First-principles data

* MgGeAs2 (I-42d, tetragonal): PET-OMAD-S (machine-learned potential) elastic constant C44 32.48 GPa, highest zone-centre vibration of the computed cell 286.3 cm⁻¹, Poisson's ratio (Hill average) 0.305, longitudinal speed of sound in a polycrystal 4.593 km/s, transverse speed of sound in a polycrystal 2.431 km/s, elastic Debye temperature 278.0 K
* MgHgSiGeAs4 (I-4, tetragonal): PET-OMat-S (machine-learned potential) elastic constant C44 36.49 GPa, highest zone-centre vibration of the computed cell 357.9 cm⁻¹, energy of mixing from MgHgSi2As4 and MgHgGe2As4 in the I-4 structure -0.055 meV/atom, Poisson's ratio (Hill average) 0.287, longitudinal speed of sound in a polycrystal 4.194 km/s, transverse speed of sound in a polycrystal 2.291 km/s